DFT results

Within DFT-r2SCAN, RbBi3O5 (space group P2_1/c) is found to have a density ρ of 7.47 g/cm³, a formation energy with respect to competing phases of 4 meV/atom and a cohesive energy of 3.80 eV atom⁻¹.

Within DFT-r2SCAN, the (111) surface plane of ScFe4Co3 (space group P4/mmm) is found to have a work function φ of 4.09 eV.

Rb7CaSbTe3 (space group Immm) was studied in DFT-HSE06, where its calculated band-gap energy equals 1.41 eV.

Ag3CrF6 (space group R-3c) was studied in PBE0 (remark: the magnetic order is undecided), where its max. atomic moment equals 2.43 μB, its volume magnetization μ_0M equals 0.23 T and its E(lowest non-FM order) − E(FM) equals 0.0 meV per magnetic atom.